DFT results

[v2-sregTM] FeCo3Pd3 (Imm2, #44): electronic density of states near the Fermi level (within about 0.2 eV) = 0.680 states/eV per atom, spin polarisation in the vicinity of the Fermi level = -63.14 %, maximum local spin moment = 2.901 μ_B